Calculated properties

DFT-r2SCAN predicts that ZrSn2 (P6_222) has a net magnetization of 0.00 μB per atom.

DFT-r2SCAN gives Sr12CaAu7 (R-3) a net magnetization of 0.00 μB per atom.

Experimentally, Sc3In (P63/mmc) has a saturation moment per atom of 0.038 μB (approximate). DFT-r2SCAN predicts that hexagonal Sc3In (P63/mmc) has a net magnetization of 0.47 μB per atom.

DFT-r2SCAN gives Ti16PtSi31 (C2) a net magnetization of 0.00 μB per atom.